DFT results

Ti3NbN4 (Pm-3m) by r2SCAN (remark: without LO-TO splitting) → highest optical phonon frequency at Γ 571 cm-1